Calculated properties

Cd2SeTe [I-42d] by HSE => volume 32 Å³/atom
RhIr6Ti [#225], Fe atom occupying a Rh lattice site, 1 of 4 replaced by r2SCAN+rVV10 => density of states within about 0.4 eV of the Fermi level 0.794 states/eV per atom, spin polarisation near the Fermi level -2.15 %, largest spin moment on one atom 3.084 μB